Calculated properties

According to OFR2, V$_{2}$NbTaPbO$_{11}$ in R3m, No. 160 has a heat of formation of -2.49 eV/atom.
At the PET-OMat-S (machine-learned potential) level, PbRhZrLi in F-43m, No. 216 shows a polycrystalline longitudinal elastic wave velocity v$_{l}$ of 4.338 km s⁻¹, a shear sound speed (polycrystalline) of 2.313 km s⁻¹ and a Debye temperature Θ$_{D}$ from the average sound velocity of 295.2 K.